[r²SCAN+rVV10 with HSE06 band edges] AgIn2AsS2 [I-4m2, tetragonal], C atom occupying an As lattice site (CAs), at the chemical potential limit most favorable to the defect: formation energy in the 0 charge state with the Fermi level at the valence band maximum = 3.28 eV, formation energy in the -1 charge state with the Fermi level at the valence band maximum = 3.33 eV
[DFT-HSE06] Ge4SeS3 [P-1, triclinic], Se self-interstitial (Se_i) (remark: further charges may be stable): E(0/+2) - E_VBM = 0.26 eV, E_CBM - E(0/+2) = 1.38 eV, E(−2/0) - E_VBM = 1.06 eV, E_CBM - E(−2/0) = 0.58 eV
[r²SCAN+rVV10] Ga2TeSe2 (101) surface [I41md, tetragonal], terminated by a half-occupied layer of Ga, with 3 Se beneath, from the bulk band edges: E_vac − E_VBM = 5.41 eV
[r²SCAN with HSE06 band edges] Cu2MgSiSe2S2 [Fmm2], N on Se's site (remark: further charges may be stable): zero-phonon transition energy for electron capture by the q = 0 defect = 1.75 eV, relaxation energy E_rel (electron capture, initial charge 0) = 0.17 eV, mean phonon energy ħω for electron capture at q = 0 = 48 meV, classical energy barrier to non-radiative electron capture by the defect in charge state 0 = 3.78 eV, photoluminescence peak energy for radiative recombination of a conduction-band electron with the defect in charge state 0 = 1.58 eV, FWHM at 300 K of the luminescence from electron capture by a centre of charge 0 = 0.25 eV
[DFT-r2SCAN] Ge (germanium) [Fd-3m, cubic], interstitial N diffusion, diamond-cubic, singly positive (remark: The final single points moved r2SCAN's barrier by -0.13 eV, so it depends on the k-points, or on which electronic state a run finds): 3D migration energy barrier Em = 0.58 eV
[r²SCAN with HSE06 band edges] cubic dicalcium germanide, La atom occupying a Ca lattice site (LaCa), at the chemical potential limit most favorable to the defect: formation energy for EF in the middle of the band gap = -0.27 eV
[r²SCAN+U] ZnVRhO4 [I41/amd, tetragonal], random-alloy phase: energy of mixing = -1.7 meV/atom, enthalpic interaction parameter = -0.023 eV per shared site, net spin magnetization = 0.00 Bohr magnetons per atom, volumetric mass density = 6.21 g/cm3, relative volume of mixing ΔV_mix/V_Vegard = -0.1 %
[DFT-HSE06] baddeleyite (zirconium(IV) oxide), complex formed by a Ca atom occupying a Zr lattice site and an Al atom occupying a Zr lattice site (CaZr–AlZr) (remark: the host may rearrange around Al_Zr–Ca_Zr(-1)): metastable E(−2/−1) - E_VBM = 2.10 eV, metastable E_CBM - E(−2/−1) = 3.11 eV
[r²SCAN with HSE06 band edges] Tm4O4(BO3)Cl [P21/c, monoclinic], Zr atom occupying a Tm lattice site (ZrTm), 4e Wyckoff site, (x, y, z) = (0.07, 0.62, 0.41): number of unpaired electrons outside 4f shells in charge state +1 = 0.00, number of unpaired electrons outside 4f shells in charge state 0 = 1, number of unpaired electrons outside 4f shells in charge state -2 = 1, number of unpaired electrons outside 4f shells in charge state -3 = 0.00
[DFT-r2SCAN] YCu2 [Imma, orthorhombic], single calcium impurity atom (remark: it replaces Y): solution energy at the solubility limit = 0.17 eV, relaxation volume ΔV_rel = 1.0 Å³ per solute atom
[DFT-r2SCAN] Ba4MnGa2S6F4 [Cmce, orthorhombic]: minimum Ga–S interatomic distance = 2.24 Å, minimum Mn–S interatomic distance = 2.61 Å, minimum Ba–F interatomic distance = 2.64 Å
[DFT-r2SCAN] AlTi7N8 [Fm-3m], (311) surface, ending in 4 N over 4 Ti: WF = 4.44 eV
[DFT-r2SCAN] GeO2 (germanium(IV) oxide), vacancy-assisted diffusion of substitutional N on O sites, α-quartz, singly positive (remark: r2SCAN's barrier changed by -0.34 eV from the smaller supercell to the larger, so it may not be converged in the cell's size; In r2SCAN a form with the empty site further from the guest, or the host further rearranged, lies up to 1.4 eV below the lowest compact form; The r2SCAN search in 243 sites also met a path whose top is at only about 2.0 eV; this method missed its lab check): energy barrier for migration in three dimensions = 2.86 eV
[DFT-HSE06] monoclinic hafnium(IV) oxide, complex formed by a Sn atom occupying a Hf lattice site and a C atom occupying an O lattice site (SnHf–CO) (remark: the host may rearrange around C_O–Sn_Hf(+6); C_O–Sn_Hf(+6) may not be converged; the host may rearrange around C_O(+6); C_O(+6) may not be converged): Eb (Fermi level at the host's own trapped hole's level, > 0 is attractive) = -0.50 eV
[DFT-r2SCAN] MgAg2Zn [Fm-3m, cubic], neutral vacant Mg site (VMg), under magnesium-rich conditions: defect formation enthalpy ΔHf = 0.48 eV
[DFT-r2SCAN] CuAuSeS3 (10-2) surface [P21/m, monoclinic], terminated by a half-occupied layer of Se2S4, with S beneath: perpendicular relaxation of the outermost sulfur atoms away from the slab's central plane = 0.16 Å, perpendicular relaxation of the outermost selenium atoms away from the slab's central plane = 0.10 Å
[DFT-r2SCAN] corundum (aluminum(III) oxide), Ga atom occupying an Al lattice site (GaAl) (remark: some electrons of Ga_Al(-2) may be the host's own): metastable E(−2/−1) - E_VBM = 6.47 eV
[DFT-r2SCAN] C14 TaCo2 [P63/mmc], (10-11) surface, ending in 2 Co over Co and, on the other side, ending in Ta over TaCo: average surface formation energy = 2.92 J m⁻², mean direction-averaged surface stress (tensile positive) = 2.0 N/m
[DD-RSH-CAM] α-diarsenic triselenide, interstitial Cu atom (Cu_i): E(+1/+2) - E_VBM = 0.28 eV, E_CBM - E(+1/+2) = 1.96 eV, E(−1/+1) - E_VBM = 1.89 eV, E_CBM - E(−1/+1) = 0.36 eV
[r²SCAN+rVV10 with HSE06 band edges] La3ZnGaSe7 [P63, hexagonal], Ga-on-Zn antisite (GaZn): ZPL position for hole capture by a center of charge -1 = 1.31 eV, E_rel (h⁺ capture at q = -1) = 0.46 eV, avg. phonon energy (h⁺ capture at q = -1) = 24 meV, lower bound on the Huang–Rhys factor S for hole capture in charge state -1 = 18.7, classical barrier for nonradiative hole capture in charge state -1 = 0.40 eV, PL peak position for radiative hole capture by the -1 charge state = 0.86 eV
[DFT-HSE06] double perovskite Ba2YSbO6, Si atom occupying a Sb lattice site (SiSb): E(−1/0) - E_VBM = 1.15 eV, E_CBM - E(−1/0) = 4.58 eV
[DFT-r2SCAN] NbMn2P12 [C2/c], (001) surface, ending in P over Mn: isotropic surface stress f (tensile positive) = 0.8 N/m
[r²SCAN with HSE06 band edges] GeAs2O4 [P21/c, monoclinic], Ge-on-As antisite (GeAs), Wyckoff 4e, fractional coordinates (0.27, 0.59, 0.71), defect formation energy minimized over allowed chemical potentials (remark: further charges may be stable): formation energy in the 0 charge state with the Fermi level at the valence band maximum = 1.38 eV, formation energy in the -1 charge state with the Fermi level at the valence band maximum = 2.54 eV
[r²SCAN with HSE06 band edges] stannite CuZn2GaSe4 [I-42m], Fe on Zn's site (remark: further charges may be stable): number of unpaired electrons in the +1 charge state = 5, number of unpaired electrons in the 0 charge state = 4, number of unpaired electrons in the -1 charge state = 3
[r²SCAN with HSE06 band edges] Zn5SeS4 [I-4m2, tetragonal], interstitial H atom (H_i), at the chemical potential limit most favorable to the defect: formation energy in the +1 charge state with the Fermi level at the valence band maximum = 0.59 eV, formation energy in the -1 charge state with the Fermi level at the valence band maximum = 4.35 eV
[DFT-r2SCAN] AlB2-type scandium diboride, single aluminum impurity atom (remark: it replaces Sc; with a chemical potential of -2.66 eV for the replaced atom): E_sol relative to the pure solute element = -0.19 eV
[DFT-r2SCAN] Y5Ru2O12 (100) surface [C2/m, monoclinic], Y-terminated, with Y and 2 O beneath: isotropic surface stress f (tensile positive) = 0.1 N/m
[r²SCAN with HSE06 band edges] CaP (calcium monophosphide) [P-62m, hexagonal], O atom occupying a P lattice site (OP), 4h position, fractional coordinates 1/3, 2/3, 0.2, in the growth environment where the defect forms most easily: formation energy in the +1 charge state with the Fermi level at the valence band maximum = 2.28 eV, formation energy in the 0 charge state with the Fermi level at the valence band maximum = 2.22 eV, formation energy in the -1 charge state with the Fermi level at the valence band maximum = 2.28 eV
[r²SCAN+rVV10] ThI2Cl2 [C2/m, monoclinic]: energy cost of exfoliation per unit area (ΔE_exf) = 10.8 meV Å⁻², E_exfol/atom = 53 meV/atom, single-layer ionisation potential = 7.05 eV, monolayer EA = 3.99 eV
[r²SCAN+U] NiV2O6 [P-1], (010) surface, ending in 3 O over V: surface energy σ = 0.52 J m⁻²
[RPA+ on r²SCAN's orbitals] SrTe, Schottky pair, rock-salt (remark: not checked against measurements): formation energy for non-interacting defects with full formal charges = 5.12 eV
[DD-RSH-CAM] HgGa4Sb4Te [R3m, rhombohedral], vacant Hg site (VHg): E(−1/0) - E_VBM = 0.02 eV, E_CBM - E(−1/0) = 0.66 eV, E(−2/−1) - E_VBM = 0.08 eV, E_CBM - E(−2/−1) = 0.60 eV